BiSbTe₃ (space group P2/m), point defect Pb_Sb, ordered alloy, chemical potentials referenced to the elemental phases
functional: r²SCAN+rVV10 with HSE06 band edges
remark: an unsure finite-size correction; not checked against measurements
formation energy with Fermi level in mid gap: -0.67 eV
most stable charge with Fermi level in mid gap: -1 e

zinc telluride ZnTe (space group F4̄3m), point defect Kᵢ, atoms exchanged with reservoirs of the pure elements
functional: hybrid DFT (HSE06)
remark: a lower state may be missing; not checked against measurements
formation energy with Fermi level in mid gap: 1.21 eV
most stable charge with Fermi level in mid gap: 1 e
formation energy with Fermi level at valence band top (charge +1): 0.05 eV

Al₇BN₈ (space group Cm), point defect K_B, ordered alloy, chemical potentials referenced to the elemental phases
functional: r²SCAN with HSE06 band edges
remark: not converged with the cell's size; not checked against measurements
formation energy with Fermi level in mid gap: 3.31 eV
most stable charge with Fermi level in mid gap: -2 e

YAG (Y₃Al₅O₁₂) (space group Ia3̄d), point defect Ag_Y, atoms exchanged with reservoirs of the pure elements
functional: rev-vdW-DF2 with HSE06 band edges
remark: not checked against measurements
formation energy with Fermi level in mid gap: 9.75 eV
most stable charge with Fermi level in mid gap: -2 e